Computed values

1. monoclinic hafnium(IV) oxide (#14), Ti atom occupying a Hf lattice site next to a Lu atom occupying a Hf lattice site, in its lowest form at each charge: DD-r2SCAN (remark: the supercell may bias an open shell's anisotropy; not checked against measurements) lowest principal elastic dipole moment at charge +1 and E_F = E_v (positive sign: defect expands the lattice) -1.8 eV, intermediate principal value of the elastic dipole tensor (positive = expansive) for charge state +1, Fermi level at the VBM -0.2 eV, largest principal elastic dipole component, q = +1, Fermi level referenced to and set at the VBM (positive sign for lattice dilation) 3.1 eV
2. 4H-carborundum (#186), O interstitial next to an Al atom occupying a Si lattice site, in its lowest form at each charge: r2SCAN (remark: not checked against measurements) lowest principal elastic dipole moment at charge -1 and E_F = E_v (positive sign: defect expands the lattice) 10.2 eV, intermediate principal value of the elastic dipole tensor (positive = expansive) for charge state -1, Fermi level at the VBM 11.3 eV, largest principal elastic dipole component, q = -1, Fermi level referenced to and set at the VBM (positive sign for lattice dilation) 37.5 eV
3. β-Si3N4 (P63/m), C on Si's site next to C on Si's site, in its lowest form at each charge: DD-r2SCAN (remark: the supercell may bias an open shell's anisotropy; not checked against measurements) lowest principal elastic dipole moment at charge +1 and E_F = E_v (positive sign: defect expands the lattice) -41.1 eV, intermediate principal value of the elastic dipole tensor (positive = expansive) for charge state +1, Fermi level at the VBM -27.4 eV, largest principal elastic dipole component, q = +1, Fermi level referenced to and set at the VBM (positive sign for lattice dilation) -9.0 eV
4. α-aluminum(III) oxide (#167), C atom occupying an O lattice site next to a C atom occupying an O lattice site, in its lowest form at each charge: DD-r2SCAN (remark: the supercell may bias an open shell's anisotropy; not checked against measurements) algebraically smallest eigenvalue of P_ij, the elastic dipole tensor, in the 0 charge state (positive if the crystal expands) 1.4 eV, median of the three elastic dipole tensor eigenvalues for the defect with charge 0 (positive when the crystal tends to expand) 21.1 eV, largest principal value of the elastic dipole tensor in charge state 0 (positive for lattice expansion) 23.8 eV